Formula; Space group; Case; Method; Remark; E_vac − E_CBM [eV]; experimental value
MoTe4Br; P-1; sheet, 1 layer; r²SCAN+rVV10; -; 4.06; -
monoclinic ZrO2; P21/c; (001) surface, 5.2 Å film; LDA; -; 3.54; ZrO2 (phase not stated): electron affinity 2.5 eV
wurtzite InSb(11-20) slab; -; slab thickness = 7.0 Å; PBE+D3; -; 4.09; InSb (zincblende, F-43m): electron affinity 4.59 eV (298 K)
YAlN2; R-3m; (11-20) surface, 4.8 Å film; LDA; -; 3.19; -
B1 N1; P-6m2, hexagonal; 2D slab, 2-layer; rev-vdW-DF2; doubtful; 1.66; B1 N1 (cubic, F-43m): electron affinity -0.3 eV
Ba2 La1 Nb1 O6(010) slab; C2/m, monoclinic; slab thickness = 9.2 Å; GGA-PBE; -; 2.92; -
Br1 H4 N1(110) slab; P-43m, cubic; slab thickness = 14.0 Å; GGA-PBEsol; -; 1.79; -
Cl1 F1 Li2(110) slab; P4/mmm, tetragonal; slab thickness = 7.2 Å; GGA-PBE; doubtful: the cells may differ in a second way, such as a distortion that only some of them made, so their differences needn't come from the stated change; 1.26; -
CdHg2Se3; P3m1; (11-20) surface, 4.3 Å film; HSE06; -; 3.77; -
Bi3 Sb1 Te6; Cm, monoclinic; 2D slab, 2-layer; PBE+D3(BJ); doubtful; 4.36; -
ordered Sn0.5Si0.5O2(100) slab; Pmn2_1, orthorhombic; slab thickness = 7.5 Å; GGA-PBE; -; 6.00; -
monoclinic wolframite ScNbO4(001) slab; -; slab thickness = 7.6 Å; r²SCAN; -; 3.58; -
zinc-blende AlN(110) slab; -; slab thickness = 20.1 Å; GGA-PBE; -; 2.87; AlN (wurtzite, P63mc): electron affinity 1.9 eV (298 K)
ordered Hf0.8Zr0.2S2; -; 2D slab; PW91; -; 5.22; -
SrCdGeTe4; -; (100) film, about 13 Å thick (on the ordered crystal's own axes), with Se for the outermost Te; GGA-PBEsol; -; 4.73; -
hexagonal CdS(10-10) slab; -; slab thickness = 3.6 Å; HSE06@PBE; -; 3.58; CdS (P63mc): electron affinity 4.5 eV (n-type)
SiGe; P3m1; (11-20) surface, 7.9 Å film, hydrogen-capped; r²SCAN; -; 3.24; -
baddeleyite-type HfO2(001) slab; -; slab thickness = 5.2 Å; HSE06@PBE; -; 2.22; HfO2 (phase not stated): electron affinity 2.5 eV
CdI2-type HfS2; -; 2D slab, 2-layer; HSE06@PBE; -; 4.81; -
B-Ta2O5(001) slab; C2/c, monoclinic; slab thickness = 13.4 Å; r²SCAN; -; 5.50; Ta2O5 (phase not stated): electron affinity 3.3 eV
ordered Zr0.5Ti0.5O2(100) slab; Pmma, orthorhombic; slab thickness = 3.9 Å; GGA-PBE; -; 4.20; -
rutile GeO2(001) slab; P4_2/mnm, tetragonal; slab thickness = 11.6 Å; GGA-PBEsol; -; 6.25; -
C1 O2(0001) slab; P3_121, trigonal; slab thickness = 4.6 Å; PBE0@PBE; -; 2.55; -
ScInO3; R-3; (0001) surface, 14.2 Å film; r²SCAN; -; 2.86; -